Calculated properties

Task: estimate the r²SCAN result for BeMnB3 (Pmn21).
Answer: shear modulus μ 216 GPa and E 498 GPa